Computed values

N on O's site in a stack of amorphous HfO2 between TiN(111) electrodes with 5.2 more O per nm², 1.3 Å from the electrode's outer plane at interface 1, at a site bonded to 1 Hf + 3 Ti, 8.6×10¹³ per cm² | DFT (r2SCAN) (remark: one site in one model) | electron transfer to the electrode from the defect (QTAIM/Bader), number of electrons -0.28 | length of the shortest bond formed by the N atom, with Hf 2.04 Å | nitrogen Bader charge -1.78 e